amorphous HfO2 with 6.7 OH per nm², reaction O-H* + GaMe3 → O-GaMe2* + CH4 (GaMe3 = trimethylgallium) at a full inhibitor layer of butanethiol (bound by BuSH + OH* → C4H9S* + H2O; 3.3 per nm²), less one molecule per cell,, 1.19 nm² cell, gas at 10 Pa | transition-state theory on optB88-vdW//r²SCAN+rVV10 (remark: not checked against measurements; one patch of a glass that a learned potential made; with estimated vibrations) | Arrhenius activation energy of the reaction from the adsorbed state (250 °C) 0.89 eV | log10 of the rate constant of the reaction from the adsorbed state in s⁻¹ (250 °C) 4.6 | log10 of the reverse rate constant in s⁻¹ (250 °C) 1.2 | Arrhenius activation energy of desorption of the gaseous product (250 °C) 0.09 eV | log10 of the rate constant of desorption of the gaseous product in s⁻¹ (250 °C) 11.7 | log10 of the reaction probability per collision (250 °C) -4.9
amorphous Si2N2O slab bearing NH2 (1.7 nm⁻²), OH (3.4 nm⁻²) and NH (3.4 nm⁻²), reaction N-H* + Hf(NMe2)4 → N-Hf(NMe2)3* + HNMe2 (Hf(NMe2)4 = tetrakis(dimethylamido)hafnium) at a full inhibitor layer of (dimethylamino)trimethylsilane (bound by SiMe3(NMe2) + H* → SiC3H9* + C2H7N; 2.5 per nm²), less one molecule per cell,, in-plane cell area 1.18 nm², pressure of the gas 10 Pa | transition-state theory on ωB97M-V//r²SCAN+rVV10 (remark: not checked against measurements; its edge-sharing tetrahedra may be unusually reactive; one patch of a glass that a learned potential made; the slab has a lower form; with estimated vibrations) | log10 of the net rate per site in s⁻¹, ignoring competing reactions (150 °C) -15.6 | log10 of the net rate per site in s⁻¹, ignoring competing reactions (250 °C) -14.4 | log10 of the net rate per site in s⁻¹, ignoring competing reactions (350 °C) -13.6
clean Cu(111) surface, reaction Ru(EtCp)2 → Ru(EtCp)* + EtCp* (Ru(EtCp)2 = bis(ethylcyclopentadienyl)ruthenium) at a full inhibitor layer of butylsilane (bound by SiH3(nBu) → SiC4H11* + ½ H2; 6.1 per nm²), less one molecule per cell,, in-plane cell area 1.48 nm², pressure of the gas 10 Pa | transition-state theory on rev-vdW-DF2//r²SCAN+rVV10 (remark: not checked against measurements; a surface atom is drawn up, over an unknown barrier; from a constrained structure, not a true saddle; its electronic state is in doubt; with estimated vibrations) | log10 of the rate constant of the reaction from the adsorbed state in s⁻¹ (250 °C) -34.5
amorphous SiO2 with 4.1 OH per nm², reaction O-H* + MoO2Cl2 → O-MoO2Cl* + HCl at a full inhibitor layer of (dimethylamino)dimethyl(octyl)silane (bound by SiMe2(nOct)(NMe2) + H* → SiC10H23* + C2H7N; 2.8 per nm²), 1.45 nm² cell | rev-vdW-DF2//r²SCAN+rVV10 (remark: not checked against measurements; one patch of a glass that a learned potential made; the slab has a lower form) | reaction energy (from the separated reactants to the adsorbed products) 1.27 eV
TiN(111), with a full layer of O in the places of the next N, and H on one O in three, reaction O-H* + Ru(EtCp)2 → O-Ru(EtCp)* + EtCpH (Ru(EtCp)2 = bis(ethylcyclopentadienyl)ruthenium) at a full inhibitor layer of 3-hexyne (bound by hexyne + H* → C6H11*; 3.1 per nm²), 1.62 nm² cell, gas at 10 Pa | transition-state theory on optB88-vdW//r²SCAN+rVV10 (remark: not checked against measurements; from a constrained structure, not a true saddle; the final products' energy is unknown; with estimated vibrations) | log10 of the net rate per site in s⁻¹, ignoring competing reactions (150 °C) -53.4 | log10 of the net rate per site in s⁻¹, ignoring competing reactions (250 °C) -43.3 | log10 of the net rate per site in s⁻¹, ignoring competing reactions (350 °C) -36.5
amorphous Si3N4 with 4.3×10¹⁴ cm⁻² NH2 and 4.3×10¹⁴ cm⁻² NH, reaction [C6H5O]* + Ru(tmm)(CO)3 → [C6H5O]Ru(tmm)(CO)2* + CO (Ru(tmm)(CO)3 = tricarbonyl(trimethylenemethane)ruthenium) at a full inhibitor layer of phenol (bound by phenol → C6H5O* + H*; 1.7 per nm²), supercell area of 1.16 nm² | rev-vdW-DF2//r²SCAN+rVV10 (remark: not checked against measurements; a product has no bond to the surface, and might desorb; its edge-sharing tetrahedra may be unusually reactive; one patch of a glass that a learned potential made; the slab has a lower form) | reaction energy (from the separated reactants to the adsorbed products) 1.07 eV | reaction energy (from the separated reactants to the separated products) 1.25 eV
clean Mo(110) surface, reaction [C5H13O2Si]* + Mo(CO)6 → [C5H13O2Si]Mo(CO)5* + CO at a full inhibitor layer of trimethoxy(propyl)silane (bound by Si(nPr)(OMe)3 → SiC5H13O2* + CH2O* + ½ H2; 2.0 per nm²), in-plane cell area 1.54 nm², pressure of the gas 10 Pa | transition-state theory on r²SCAN+rVV10 (remark: not checked against measurements; from a constrained structure, not a true saddle; the top may be a constrained point on the way into the layer; with estimated vibrations) | log10 of the net rate per site in s⁻¹, ignoring competing reactions (150 °C) -5.1 | log10 of the net rate per site in s⁻¹, ignoring competing reactions (250 °C) -4.9
clean Co(0001) surface, reaction Mo(PhEt)2 → C16H19Mo* + H* (by C-H scission; Mo(PhEt)2 = bis(ethylbenzene)molybdenum), in-plane cell area 1.47 nm², pressure of the gas 10 Pa | transition-state theory on r²SCAN+rVV10 (remark: this method missed its lab check on sticking probabilities; a higher saddle may lie on the way; a lower path may exist; a structure isn't fully relaxed; with estimated vibrations) | log10 of the reaction probability per collision (250 °C) 0.0
clean W(110) surface, reaction Ta(NMe2)5 → Ta(NMe2)4* + NMe2* (Ta(NMe2)5 = pentakis(dimethylamido)tantalum) at a full inhibitor layer of aniline (bound by aniline → C6H6N* + ½ H2; 2.7 per nm²), less one molecule per cell,, in-plane cell area 1.48 nm², pressure of the gas 10 Pa | transition-state theory on optB88-vdW//r²SCAN+rVV10 (remark: not checked against measurements; a product has no bond to the surface, and might desorb; the product can fall back, so it assumes a further step that takes 1 s; with estimated vibrations) | log10 of the net rate per site in s⁻¹, ignoring competing reactions (150 °C) -14.5 | log10 of the net rate per site in s⁻¹, ignoring competing reactions (250 °C) -14.3 | log10 of the net rate per site in s⁻¹, ignoring competing reactions (350 °C) -14.9
a-Al2O3 slab with 7.2 surface OH per nm², reaction O-H* + MoO2Cl2 → O-MoO2Cl* + HCl at a full inhibitor layer of pinacolborane (bound by HBpin + H* → BC6H12O2* + H2; 2.7 per nm²), less one molecule per cell,, in-plane cell area 1.11 nm², pressure of the gas 10 Pa | transition-state theory on optB88-vdW//r²SCAN+rVV10 (remark: not checked against measurements; one patch of a glass that a learned potential made; other bonds change too; the slab has a lower form; with estimated vibrations) | log10 of the reverse rate constant in s⁻¹ (400 °C) 5.1 | Arrhenius activation energy of desorption of the gaseous product (400 °C) 0.77 eV | log10 of the rate constant of desorption of the gaseous product in s⁻¹ (400 °C) 10.3
clean Ru(0001) surface, reaction Ru(EtCp)2 → C14H17Ru* + H* (by C-H scission; Ru(EtCp)2 = bis(ethylcyclopentadienyl)ruthenium) at a full inhibitor layer of benzenethiol (bound by PhSH → C6H5S* + ½ H2; 1.9 per nm²), less one molecule per cell,, supercell area of 1.57 nm² | rev-vdW-DF2//r²SCAN+rVV10 (remark: not checked against measurements; the inhibitors move aside, over an unknown barrier) | reaction energy (from the separated reactants to the adsorbed products) -1.86 eV
amorphous WO3 with 4.1 × 10¹⁴ OH/cm² (model of W native oxide), reaction O-H* + MoO2Cl2 → O-MoO2Cl* + HCl at a full inhibitor layer of butylphosphonic acid (bound by BuPO3H2 + OH* → PC4H10O3* + H2O; 1.4 per nm²), in-plane cell area 1.46 nm², pressure of the gas 10 Pa | transition-state theory on optB88-vdW//r²SCAN+rVV10 (remark: not checked against measurements; an unconfirmed saddle; one patch of a glass that a learned potential made; with estimated vibrations) | Arrhenius activation energy of the reaction from the adsorbed state (400 °C) 0.42 eV | log10 of the rate constant of the reaction from the adsorbed state in s⁻¹ (400 °C) 10.1 | log10 of the reverse rate constant in s⁻¹ (400 °C) 10.8 | log10 of the reaction probability per collision (400 °C) -2.7
Si(100) (2×1) reconstructed surface with every dimer atom capped by one H, reaction Si-H* + MoO2(acac)2 → Si-MoO2(acac)* + Hacac (MoO2(acac)2 = bis(acetylacetonato)dioxomolybdenum), supercell area of 2.36 nm² | rev-vdW-DF2//r²SCAN+rVV10 (remark: not checked against measurements) | reaction energy (from the separated reactants to the adsorbed products) 0.42 eV | reaction energy (from the separated reactants to the separated products) 1.00 eV | desorption energy of the gaseous product 0.57 eV
bare c-TaN(100) (distorted), tricarbonyl(cycloheptatriene)molybdenum adsorbed, supercell area of 1.54 nm² | RPBE//r²SCAN+rVV10 (remark: not checked against measurements; a structure isn't fully relaxed; its electronic state is in doubt; the adsorbed molecule has a nearly broken bond; the ideal slab's distortion is peculiar to this cell) | molecular adsorption energy (negative if bound) -0.89 eV
Mo native oxide, modeled as a-MoO3 with 4.1 OH/nm², reaction Ru(tmm)(CO)3 → Ru(tmm)(CO)2* + CO (Ru(tmm)(CO)3 = tricarbonyl(trimethylenemethane)ruthenium) at a full inhibitor layer of aniline (bound by aniline + OH* → C6H6N* + H2O; 2.7 per nm²), less one molecule per cell,, in-plane cell area 1.46 nm², pressure of the gas 10 Pa | transition-state theory on rev-vdW-DF2//r²SCAN+rVV10 (remark: not checked against measurements; from a constrained structure, not a true saddle; one patch of a glass that a learned potential made; with estimated vibrations) | Arrhenius activation energy of the reaction from the adsorbed state (250 °C) 1.97 eV | log10 of the rate constant of the reaction from the adsorbed state in s⁻¹ (250 °C) -5.0 | log10 of the reaction probability per collision (250 °C) -15.3
AlN(0001), with NH2 on three in four of the top Al atoms and NH3 on the rest, carrying the product of Mo(MeCp)(CO)2(NO) → Mo(MeCp)(CO)(NO)* + CO, reaction Mo(MeCp)(CO)(NO)* + H2 → MoH(CO)(NO)* + MeCpH, supercell area of 1.00 nm² | optB88-vdW//r²SCAN+rVV10 (remark: not checked against measurements; the adsorbed and transition states count from slightly different forms of the surface; the polar slab has an unscreened field; the reference surface relaxed to a lower form) | activation barrier (from the adsorbed state) 1.46 eV
GaN(0001) fully covered by OH and H2O in a 3:1 ratio, one per top Ga site, reaction O-H* + MoO2Cl2 → O-MoOCl2(OH)*, supercell area of 1.05 nm² | ωB97M-V//r²SCAN+rVV10 (remark: not checked against measurements; other bonds change too; the polar slab has an unscreened field; the slab has a lower form) | reaction energy (from the separated reactants to the adsorbed products) -0.78 eV
4H-SiC(0001), with one H on each top Si atom, reaction Mo(PhEt)2 → Mo(PhEt)* + PhEt (Mo(PhEt)2 = bis(ethylbenzene)molybdenum), 0.98 nm² cell, gas at 10 Pa | transition-state theory on rev-vdW-DF2//r²SCAN+rVV10 (remark: this method missed its lab check on sticking probabilities; a lower path may exist; on the hexagonally stacked one of this polytype's two terraces) | log10 of the reverse rate constant in s⁻¹ (250 °C) 9.5
Cu2O(100) slab with 5.6 bridge-bonded OH per nm² (native Cu oxide model), reaction [C2H5O]* + HfCl4 → Cl* + [C2H5O]HfCl3 at a full inhibitor layer of ethanol (bound by EtOH + OH* → C2H5O* + H2O; 5.6 per nm²), less one molecule per cell,, in-plane cell area 1.43 nm², pressure of the gas 10 Pa | transition-state theory on optB88-vdW//r²SCAN+rVV10 (remark: not checked against measurements; from a constrained structure, not a true saddle; in the adsorbed product the ligand only bridges to the surface; other bonds change too; the top may be a constrained point on the way into the layer; with estimated vibrations) | log10 of the net rate per site in s⁻¹, ignoring competing reactions (150 °C) -0.2 | log10 of the net rate per site in s⁻¹, ignoring competing reactions (250 °C) -0.2 | log10 of the net rate per site in s⁻¹, ignoring competing reactions (350 °C) -0.3